Simulation summary

| formula | case | functional | remark | mean linear lattice strain if the cell were freed [%] | lattice strain along c if the cell were freed [%] | lattice strain perpendicular to c if the cell were freed [%] | linear lattice strain per dopant density [Å³] | computed change in the band gap from the dopants' lattice strain alone [eV] |
|---|---|---|---|---|---|---|---|---|
| P-doped Si3Ge (P-4m2) with 4.17% of the Si sites substituted (1.5×10²¹ cm⁻³) | ordered alloy, periodic array of neutral dopants, site beside 4 Si, at the undoped r2SCAN lattice, site symmetry -42m | r2SCAN | not checked against measurements; another form is close in energy, and other methods may prefer it; rough, as the carriers share unlike valleys | -0.261 | -0.298 | -0.242 | -1.73 | -0.015 |